Calculated properties

* RbTbS2 (R-3m): r²SCAN+rVV10 shifted to the HSE06 gap refractive index in the long-wavelength limit 2.15, electronic contribution to the dielectric constant 4.62, n at 589 nm 2.24, birefringence Δn at long wavelengths 0.088, birefringence at a wavelength of 589 nm 0.111, Abbe coefficient 16
* ThHfFe2H6 (R-3m): r²SCAN shifted to the HSE06 gap refractive index in the long-wavelength limit 3.84, electronic contribution to the dielectric constant 14.7, n at 589 nm 4.79, birefringence Δn at long wavelengths 0.183, birefringence at a wavelength of 589 nm 0.058, direct optical absorption onset E_onset at 1 μm⁻¹ 1.42 eV
* BiCd2PaO6 (R3): r²SCAN shifted to the HSE06 gap refractive index in the long-wavelength limit 2.16, electronic contribution to the dielectric constant 4.69, n at 589 nm 2.23, birefringence Δn at long wavelengths 0.025, birefringence at a wavelength of 589 nm 0.024, Abbe coefficient 23
* monoclinic Bi2O3: r²SCAN shifted to the HSE06 gap refractive index in the long-wavelength limit 2.39, electronic contribution to the dielectric constant 5.71, n at 589 nm 2.51, birefringence Δn at long wavelengths 0.110, birefringence at a wavelength of 589 nm 0.124, Abbe coefficient 16 [expt.: refractive index = 2.45 (monoclinic, at 589 nm, only one index listed)]
* C12H8Br2O4S2 (C2/c): r²SCAN+rVV10 shifted to the HSE06 gap refractive index in the long-wavelength limit 1.93, electronic contribution to the dielectric constant 3.74, n at 589 nm 2.06, birefringence Δn at long wavelengths 0.136, birefringence at a wavelength of 589 nm 0.182, Abbe coefficient 7.0
* Ac2AlVO6 (C2/m): r²SCAN+U shifted to the HSE06 gap refractive index in the long-wavelength limit 2.05, electronic contribution to the dielectric constant 4.22, n at 589 nm 2.09, birefringence Δn at long wavelengths 0.055, birefringence at a wavelength of 589 nm 0.062, direct optical absorption onset E_onset at 1 μm⁻¹ 4.67 eV
* BiCo3O8 (P2_1): r²SCAN+U shifted to the HSE06 gap refractive index in the long-wavelength limit 2.68, electronic contribution to the dielectric constant 7.17, n at 589 nm 3.11, birefringence Δn at long wavelengths 0.058, birefringence at a wavelength of 589 nm 0.111, direct optical absorption onset E_onset at 1 μm⁻¹ 2.11 eV
* BiNbF10 (P-1): r²SCAN+rVV10 shifted to the HSE06 gap refractive index in the long-wavelength limit 1.59, electronic contribution to the dielectric constant 2.53, n at 589 nm 1.61, birefringence Δn at long wavelengths 0.066, birefringence at a wavelength of 589 nm 0.070, Abbe coefficient 39
* Sr2Zn2AsP2 (C2/m): r²SCAN shifted to the HSE06 gap refractive index in the long-wavelength limit 3.13, electronic contribution to the dielectric constant 9.80, n at 589 nm 3.56, birefringence Δn at long wavelengths 0.198, birefringence at a wavelength of 589 nm 0.411, direct optical absorption onset E_onset at 1 μm⁻¹ 1.00 eV
* Ra2Cu2NpS5 (C2/m): r²SCAN shifted to the HSE06 gap refractive index in the long-wavelength limit 2.54, electronic contribution to the dielectric constant 6.43, n at 589 nm 2.98, birefringence Δn at long wavelengths 0.267, birefringence at a wavelength of 589 nm 0.594, direct optical absorption onset E_onset at 1 μm⁻¹ 1.92 eV
* Rh2O3 (Pbca): r²SCAN shifted to the HSE06 gap refractive index in the long-wavelength limit 3.24, electronic contribution to the dielectric constant 10.5, n at 589 nm 3.67, birefringence Δn at long wavelengths 0.165, birefringence at a wavelength of 589 nm 0.256, direct optical absorption onset E_onset at 1 μm⁻¹ 2.48 eV
* ZrNbO4 (C2/m): r²SCAN shifted to the HSE06 gap refractive index in the long-wavelength limit 2.37, electronic contribution to the dielectric constant 5.62, n at 589 nm 2.46, birefringence Δn at long wavelengths 0.476, birefringence at a wavelength of 589 nm 1.073, direct optical absorption onset E_onset at 1 μm⁻¹ 1.40 eV
* NaInTeSe (Cc): r²SCAN+rVV10 shifted to the HSE06 gap refractive index in the long-wavelength limit 2.45, electronic contribution to the dielectric constant 6.03, n at 589 nm 2.74, birefringence Δn at long wavelengths 0.218, birefringence at a wavelength of 589 nm 0.191, direct optical absorption onset E_onset at 1 μm⁻¹ 2.29 eV
* Ag2PS3 (P2_1/c): r²SCAN shifted to the HSE06 gap refractive index in the long-wavelength limit 2.48, electronic contribution to the dielectric constant 6.13, n at 589 nm 2.62, birefringence Δn at long wavelengths 0.074, birefringence at a wavelength of 589 nm 0.090, Abbe coefficient 13
* BaMgMnF7 (P2_1/c): r²SCAN+U shifted to the HSE06 gap refractive index in the long-wavelength limit 1.52, electronic contribution to the dielectric constant 2.32, n at 589 nm 1.54, birefringence Δn at long wavelengths 0.059, birefringence at a wavelength of 589 nm 0.063, Abbe coefficient 61
* CdBr2·2H2O (C2/m): r²SCAN+rVV10 shifted to the HSE06 gap refractive index in the long-wavelength limit 1.75, electronic contribution to the dielectric constant 3.05, n at 589 nm 1.78, birefringence Δn at long wavelengths 0.130, birefringence at a wavelength of 589 nm 0.143, Abbe coefficient 34